Calculated properties

Compound, System, Theory, Remark, Result
aqueous Si–N cleavage of the Si(NHSiH3)2F-NHSiH3 cluster model of SiN_x with water as the reactant and H2SO4 as the promoter, "3 further explicit waters, etchant at 1 mol/L, its parts already together, associative path", PBE0-D3(BJ)/SMD//B3LYP-D4, this method missed its lab check, "Gibbs free energy of the fourth transition state (2 H transfers) relative to the separated reactants at 25 °C 29.7 kJ/mol; ΔG(separated reactants → adduct Int4) at 25 °C 13.9 kJ/mol; Gibbs free energy of the fifth intermediate (adduct) relative to the separated reactants at 25 °C 5.5 kJ/mol; Gibbs free energy of the fifth transition state (Si–O bond cleavage) relative to the separated reactants at 25 °C 30.3 kJ/mol; G_rel of intermediate 6 (adduct, 25 °C, zero at isolated reactants) 9.2 kJ/mol; relative Gibbs energy of adduct IM7 at 25 °C (separated reactants = 0) -3.6 kJ/mol"
dissociation of an isolated InH(NH3) molecule into In(NH3) and H⁻ upon capture of a free electron, -, ωB97M-V//ωB97X-D3(BJ), not checked against measurements, thermodynamic threshold energy at 0 K 1.84 eV